crystal; symmetry; system; method; remark; result; experiment
CuBr-IV; P4/nmm; -; PBE+D3(BJ); doubtful; "direction-averaged optical dielectric constant 5.633; long-wavelength refractive index n∞ averaged over polarisation directions 2.373"; CuBr (F-43m): electronic permittivity 4.4, refractive index 2.09 (at 656 nm)
tetragonal ZrO2; -; -; DFT-PBE; -; "direction-averaged optical dielectric constant 5.486; long-wavelength refractive index n∞ averaged over polarisation directions 2.342; double refraction (ne − no) -0.158"; "electronic permittivity 4.9 (tetragonal, orientation average); ZrO2 (baddeleyite, P21/c): size of the birefringence 0.07 (greatest minus least index); ZrO2 (tetragonal, P42/nmc): refractive index 2.05 (film, visible region, approximate)"
chalcopyrite AgAlTe2; -; +3% strain applied along the [100] axis; DFT (LDA); doubtful; "direction-averaged optical dielectric constant 9.296; long-wavelength refractive index n∞ averaged over polarisation directions 3.049"; -
Al4PAs3; Pmm2; +3% biaxial (001) strain at constant perpendicular cell length; DFT-PBEsol; doubtful; "direction-averaged optical dielectric constant 9.591; long-wavelength refractive index n∞ averaged over polarisation directions 3.097"; -